First-principles data

According to r2SCAN, an O atom (neighbours Ga at 1.91 Å (which has 4 O), Ga at 1.98 Å (4 O), Zn at 2.03 Å (4 O), In at 2.29 Å (5 O); 3.05 Å from the defect) at an O vacancy (charge +2; the missing O was bonded to 2 In and 2 Zn; nearest metals Zn at 2.2 Å, Zn at 2.2 Å, Ga at 2.7 Å, In at 2.8 Å and In at 2.9 Å) in In-Ga-Zn oxide (amorphous, 1:1:4 metal atomic ratio) (remark: not checked against measurements; a learned potential made the glass; without the cell's charged background, about 0.2 eV higher per unit of positive charge; with the core hole its sign may differ) has an initial-state contribution to the O 1s binding energy shift from the average over O atoms in the defect-free film of 0.84 eV and an initial-state oxygen 1s core-electron binding energy minus that of the same atom without the defect of 0.96 eV.
According to r2SCAN, an O atom (bonded to 1 In and 2 Ga; 3.57 Å from the defect) at an O vacancy holding one H (charge +1; as H on metal; the missing O was bonded to 1 In and 2 Ga; nearest metals Ga at 1.7 Å, In at 2.2 Å, Ga at 2.8 Å, Ga at 3.0 Å and Ga at 3.3 Å) in amorphous In-Ga oxide (In:Ga = 1:5) (remark: not checked against measurements; a learned potential made the glass; includes a lasting rearrangement of the glass; without the cell's charged background, about 0.2 eV higher per unit of positive charge; with the core hole its sign may differ) has an initial-state contribution to the O 1s binding energy shift from the average over O atoms in the defect-free film of 0.51 eV and an initial-state oxygen 1s core-electron binding energy minus that of the same atom without the defect of 0.14 eV.
At the r2SCAN level, an O atom (bonded to 1 In and 2 Ga; 2.71 Å from the defect) at an O vacancy holding one H (charge -1; as H on metal; the missing O was bonded to 3 Ga; nearest metals Ga at 1.6 Å, Ga at 1.7 Å, Ga at 2.1 Å, Ga at 3.4 Å and Ga at 3.5 Å) in In-Ga-Zn oxide (amorphous, 1:4:1 metal atomic ratio) (remark: not checked against measurements; a learned potential made the glass; metals trap two of the electrons, and in HSE06 such forms are almost never as stable as charge +1; without the cell's charged background, about 0.2 eV higher per unit of positive charge; with the core hole its sign may differ) shows an initial-state contribution to the O 1s binding energy shift from the average over O atoms in the defect-free film of 0.27 eV and an initial-state oxygen 1s core-electron binding energy minus that of the same atom without the defect of 0.03 eV.
According to r2SCAN, an O atom (bonded to 2 In and 1 Ga; 2.96 Å from the defect) at an O vacancy holding one H (charge +1; as H on metal; the missing O was bonded to 3 In and 1 Zn; nearest metals In at 2.2 Å, In at 2.3 Å, Zn at 2.5 Å, In at 2.6 Å and Ga at 3.3 Å) in In-Ga-Zn oxide (amorphous, 4:1:1 metal atomic ratio) (remark: not checked against measurements; a learned potential made the glass; without the cell's charged background, about 0.2 eV higher per unit of positive charge; with the core hole its sign may differ) has an initial-state contribution to the O 1s binding energy shift from the average over O atoms in the defect-free film of 0.09 eV and an initial-state oxygen 1s core-electron binding energy minus that of the same atom without the defect of 0.01 eV.
According to r2SCAN, an O atom (bonded to 3 Ga; to 3 Ga and 1 Zn without the defect; 2.78 Å from the defect) at an O vacancy (charge +2; the missing O was bonded to 3 Ga; nearest metals Ga at 2.0 Å, Ga at 2.1 Å, Ga at 2.7 Å, Ga at 2.7 Å and Zn at 3.2 Å) in a-GaZnO (Ga:Zn = 5:1) (remark: not checked against measurements; a learned potential made the glass; without the cell's charged background, about 0.2 eV higher per unit of positive charge; with the core hole its sign may differ) has an initial-state contribution to the O 1s binding energy shift from the average over O atoms in the defect-free film of 0.65 eV and an initial-state oxygen 1s core-electron binding energy minus that of the same atom without the defect of 0.12 eV.
According to r2SCAN, an O atom (bonded to 2 In, 1 Ga and 1 Zn; 3.41 Å from the defect) at interstitial H (charge +1; as a hydroxyl; nearest metals Ga at 2.4 Å, Zn at 2.5 Å, In at 2.6 Å, In at 3.1 Å and Zn at 3.1 Å) in amorphous InGaZnO<sub>4</sub> quenched at 3 K/ps (remark: not checked against measurements; a learned potential made the glass; without the cell's charged background, about 0.2 eV higher per unit of positive charge; with the core hole its sign may differ) has an initial-state contribution to the O 1s binding energy shift from the average over O atoms in the defect-free film of 0.30 eV and an initial-state oxygen 1s core-electron binding energy minus that of the same atom without the defect of 0.16 eV.
According to r2SCAN, an O atom (bonded to 2 Ga and 1 Zn; 3.08 Å from the defect) at an O vacancy (charge 0; the missing O was bonded to 3 Ga; nearest metals Ga at 1.5 Å, Ga at 1.9 Å, Ga at 2.2 Å, Ga at 3.1 Å and Zn at 3.4 Å) in a-GaZnO (Ga:Zn = 2:1) (remark: not checked against measurements; a learned potential made the glass; includes a lasting rearrangement of the glass; with the core hole its sign may differ) has an initial-state contribution to the O 1s binding energy shift from the average over O atoms in the defect-free film of -0.36 eV and an initial-state oxygen 1s core-electron binding energy minus that of the same atom without the defect of -0.41 eV.
According to r2SCAN, an O atom (bonded to 1 In and 2 Ga; to 1 In, 1 Ga and 1 Zn without the defect; 1.63 Å from the defect) at an O vacancy (charge +2; the missing O was bonded to 2 Ga and 1 Zn; nearest metals Ga at 1.8 Å, Zn at 1.9 Å, Ga at 2.7 Å, In at 3.1 Å and Zn at 3.1 Å) in In-Ga-Zn oxide (amorphous, 1:3:6 metal atomic ratio) (remark: not checked against measurements; a learned potential made the glass; without the cell's charged background, about 0.2 eV higher per unit of positive charge; with the core hole its sign may differ) has an initial-state contribution to the O 1s binding energy shift from the average over O atoms in the defect-free film of -0.12 eV and an initial-state oxygen 1s core-electron binding energy minus that of the same atom without the defect of 0.21 eV.
According to r2SCAN, an O atom (bonded to 2 In and 2 Zn; 3.87 Å from the defect) at interstitial H (charge +1; as a hydroxyl; nearest metals In at 2.4 Å, In at 2.4 Å, Ga at 2.4 Å, Zn at 2.6 Å and Zn at 3.2 Å) in amorphous In-Ga-Zn oxide (In:Ga:Zn = 3:1:2) (remark: not checked against measurements; a learned potential made the glass; without the cell's charged background, about 0.2 eV higher per unit of positive charge; with the core hole its sign may differ) has an initial-state contribution to the O 1s binding energy shift from the average over O atoms in the defect-free film of -0.01 eV and an initial-state oxygen 1s core-electron binding energy minus that of the same atom without the defect of 0.09 eV.
At the r2SCAN level, an O atom (bonded to 3 In and 1 Zn; 3.30 Å from the defect) at interstitial H (charge -1; as a hydroxyl; nearest metals In at 2.7 Å, In at 2.7 Å, In at 2.7 Å, In at 2.8 Å and Ga at 3.1 Å) in In-Ga-Zn oxide (amorphous, 3:1:1 metal atomic ratio) (remark: not checked against measurements; a learned potential made the glass; metals trap two of the electrons, and in HSE06 such forms are almost never as stable as charge +1; includes a lasting rearrangement of the glass; without the cell's charged background, about 0.2 eV higher per unit of positive charge; with the core hole its sign may differ) shows an initial-state contribution to the O 1s binding energy shift from the average over O atoms in the defect-free film of 0.02 eV and an initial-state oxygen 1s core-electron binding energy minus that of the same atom without the defect of 0.13 eV.
At the r2SCAN level, an O atom (bonded to 2 In and 2 Zn; 2.70 Å from the defect) at an O vacancy holding two H (charge 0; as two H on metals; the missing O was bonded to 4 In; nearest metals In at 2.2 Å, In at 2.3 Å, In at 2.4 Å, In at 2.8 Å and Zn at 3.0 Å) in amorphous In-Ga-Zn oxide (In:Ga:Zn = 2:1:3) (remark: not checked against measurements; a learned potential made the glass; with the core hole its sign may differ) shows an initial-state contribution to the O 1s binding energy shift from the average over O atoms in the defect-free film of 0.11 eV and an initial-state oxygen 1s core-electron binding energy minus that of the same atom without the defect of 0.24 eV.
According to r2SCAN, an O atom (bonded to 2 In and 1 Ga; 3.75 Å from the defect) at interstitial H (charge +1; as a hydroxyl; nearest metals In at 2.7 Å, In at 2.7 Å, In at 2.8 Å, Ga at 3.0 Å and Ga at 3.4 Å) in amorphous In-Ga oxide (In:Ga = 1:1) (remark: not checked against measurements; a learned potential made the glass; without the cell's charged background, about 0.2 eV higher per unit of positive charge; with the core hole its sign may differ) has an initial-state contribution to the O 1s binding energy shift from the average over O atoms in the defect-free film of 0.52 eV and an initial-state oxygen 1s core-electron binding energy minus that of the same atom without the defect of 0.12 eV.
At the r2SCAN level, an O atom (bonded to 1 In and 2 Ga; 3.26 Å from the defect) at interstitial H (charge -1; as a hydroxyl; nearest metals Ga at 2.7 Å, Ga at 2.7 Å, In at 2.8 Å, In at 2.8 Å and Ga at 3.2 Å) in a-InGaO (In:Ga = 3:1) (remark: not checked against measurements; a learned potential made the glass; metals trap two of the electrons, and in HSE06 such forms are almost never as stable as charge +1; includes a lasting rearrangement of the glass; without the cell's charged background, about 0.2 eV higher per unit of positive charge; with the core hole its sign may differ) shows an initial-state contribution to the O 1s binding energy shift from the average over O atoms in the defect-free film of 0.55 eV and an initial-state oxygen 1s core-electron binding energy minus that of the same atom without the defect of 0.12 eV.
According to r2SCAN, an O atom (bonded to 2 Ga and 1 Zn; 2.82 Å from the defect) at an O vacancy holding two H (charge +2; as one H on metal and a hydroxyl; the missing O was bonded to 1 Ga and 2 Zn; nearest metals Ga at 1.7 Å, Zn at 2.1 Å, Zn at 2.1 Å, Zn at 2.9 Å and Zn at 3.8 Å) in a-GaZnO (Ga:Zn = 1:1) (remark: not checked against measurements; a learned potential made the glass; without the cell's charged background, about 0.2 eV higher per unit of positive charge; with the core hole its sign may differ) has an initial-state contribution to the O 1s binding energy shift from the average over O atoms in the defect-free film of 0.18 eV and an initial-state oxygen 1s core-electron binding energy minus that of the same atom without the defect of 0.31 eV.
At the r2SCAN level, an O atom (bonded to 3 In and 1 Ga; 3.66 Å from the defect) at an O vacancy (charge +2; the missing O was bonded to 4 In; nearest metals In at 2.2 Å, In at 2.4 Å, In at 2.6 Å, In at 2.7 Å and In at 3.5 Å) in a-InGaO (In:Ga = 2:1) (remark: not checked against measurements; a learned potential made the glass; without the cell's charged background, about 0.2 eV higher per unit of positive charge; with the core hole its sign may differ) shows an initial-state contribution to the O 1s binding energy shift from the average over O atoms in the defect-free film of 0.53 eV and an initial-state oxygen 1s core-electron binding energy minus that of the same atom without the defect of 0.16 eV.
According to r2SCAN, an O atom (bonded to 2 In and 1 Zn; 2.91 Å from the defect) at an O vacancy holding two H (charge 0; as two H on metals; the missing O was bonded to 2 In, 1 Ga and 1 Zn; nearest metals Zn at 2.1 Å, Ga at 2.1 Å, In at 2.2 Å, In at 2.3 Å and In at 3.4 Å) in amorphous In-Ga-Zn oxide (In:Ga:Zn = 5:1:3) (remark: not checked against measurements; a learned potential made the glass; with the core hole its sign may differ) has an initial-state contribution to the O 1s binding energy shift from the average over O atoms in the defect-free film of -0.45 eV and an initial-state oxygen 1s core-electron binding energy minus that of the same atom without the defect of 0.00 eV.
According to r2SCAN, an O atom (neighbours Ga at 1.84 Å (which has 4 O), Zn at 1.98 Å (4 O), Ga at 2.01 Å (5 O), Zn at 2.16 Å (5 O)) in amorphous In-Ga-Zn oxide (In:Ga:Zn = 1:3:2) (defect-free, quenched sample 6) (remark: not checked against measurements; a learned potential made the glass) has an initial-state contribution to the O 1s binding energy shift from the average over O atoms in the defect-free film of 0.50 eV.
At the r2SCAN level, an O atom (bonded to 1 In, 1 Ga and 1 Zn; 3.01 Å from the defect) at interstitial H (charge +1; as a hydroxyl; nearest metals In at 2.6 Å, In at 2.7 Å, Ga at 2.7 Å, In at 2.8 Å and In at 3.0 Å) in In-Ga-Zn oxide (amorphous, 2:1:2 metal atomic ratio) (remark: not checked against measurements; a learned potential made the glass; without the cell's charged background, about 0.2 eV higher per unit of positive charge; with the core hole its sign may differ) shows an initial-state contribution to the O 1s binding energy shift from the average over O atoms in the defect-free film of 0.25 eV and an initial-state oxygen 1s core-electron binding energy minus that of the same atom without the defect of 0.06 eV.
At the r2SCAN level, an O atom (bonded to 3 In; 2.82 Å from the defect) at an O vacancy (charge 0; the missing O was bonded to 4 In; nearest metals In at 1.5 Å, In at 1.9 Å, In at 2.4 Å, In at 2.6 Å and In at 3.7 Å) in In-Ga-Zn oxide (amorphous, 10:1:1 metal atomic ratio) (remark: not checked against measurements; a learned potential made the glass; includes a lasting rearrangement of the glass; with the core hole its sign may differ) shows an initial-state contribution to the O 1s binding energy shift from the average over O atoms in the defect-free film of -0.47 eV and an initial-state oxygen 1s core-electron binding energy minus that of the same atom without the defect of 0.20 eV.
According to r2SCAN, an O atom (bonded to 4 In; 2.88 Å from the defect) at an O vacancy holding one H (charge +1; as H on metal; the missing O was bonded to 3 In; nearest metals In at 2.0 Å, In at 2.3 Å, In at 2.4 Å, In at 3.1 Å and In at 3.2 Å) in amorphous In-Zn oxide (In:Zn = 2:1) (remark: not checked against measurements; a learned potential made the glass; the structure isn't a minimum in HSE06; without the cell's charged background, about 0.2 eV higher per unit of positive charge; with the core hole its sign may differ) has an initial-state contribution to the O 1s binding energy shift from the average over O atoms in the defect-free film of 0.16 eV and an initial-state oxygen 1s core-electron binding energy minus that of the same atom without the defect of 0.02 eV.
According to r2SCAN, an O atom (bonded to 4 In; to 3 In without the defect; 2.45 Å from the defect) at an O vacancy holding one H (charge -1; as H on metal; the missing O was bonded to 3 In; nearest metals In at 1.7 Å, In at 1.9 Å, In at 2.2 Å, In at 3.3 Å and In at 3.7 Å) in am-In<sub>2</sub>O<sub>3</sub> (remark: not checked against measurements; a learned potential made the glass; the structure isn't a minimum in HSE06; it may ionize in a larger cell; metals trap two of the electrons, and in HSE06 such forms are almost never as stable as charge +1; without the cell's charged background, about 0.2 eV higher per unit of positive charge; with the core hole its sign may differ) has an initial-state contribution to the O 1s binding energy shift from the average over O atoms in the defect-free film of -0.15 eV and an initial-state oxygen 1s core-electron binding energy minus that of the same atom without the defect of 0.37 eV.
According to r2SCAN, an O atom (bonded to 1 In and 2 Ga; 3.52 Å from the defect) at interstitial H (charge +1; as a hydroxyl; nearest metals Ga at 2.5 Å, In at 2.6 Å, Ga at 2.6 Å, In at 2.7 Å and In at 2.9 Å) in a-InGaO (In:Ga = 1:2) (remark: not checked against measurements; a learned potential made the glass; without the cell's charged background, about 0.2 eV higher per unit of positive charge; with the core hole its sign may differ) has an initial-state contribution to the O 1s binding energy shift from the average over O atoms in the defect-free film of -0.16 eV and an initial-state oxygen 1s core-electron binding energy minus that of the same atom without the defect of 0.06 eV.
According to r2SCAN, an O atom (bonded to 4 In; 2.38 Å from the defect) at interstitial H (charge -1; as a hydroxyl; nearest metals In at 2.5 Å, In at 2.6 Å, In at 2.8 Å, In at 2.9 Å and In at 3.3 Å) in amorphous In-Zn oxide (In:Zn = 1:2) (remark: not checked against measurements; a learned potential made the glass; metals trap two of the electrons, and in HSE06 such forms are almost never as stable as charge +1; includes a lasting rearrangement of the glass; without the cell's charged background, about 0.2 eV higher per unit of positive charge; with the core hole its sign may differ) has an initial-state contribution to the O 1s binding energy shift from the average over O atoms in the defect-free film of 0.00 eV and an initial-state oxygen 1s core-electron binding energy minus that of the same atom without the defect of 0.09 eV.
According to r2SCAN, an O atom (bonded to 2 In and 1 Ga; 2.67 Å from the defect) at interstitial H (charge -1; as H on metal; nearest metals In at 2.0 Å, In at 2.0 Å, Ga at 2.6 Å, Zn at 3.2 Å and In at 3.3 Å) in In-Ga-Zn oxide (amorphous, 2:3:1 metal atomic ratio) (remark: not checked against measurements; a learned potential made the glass; usually not the lowest form at this charge; without the cell's charged background, about 0.2 eV higher per unit of positive charge; with the core hole its sign may differ) has an initial-state contribution to the O 1s binding energy shift from the average over O atoms in the defect-free film of -0.16 eV and an initial-state oxygen 1s core-electron binding energy minus that of the same atom without the defect of -0.10 eV.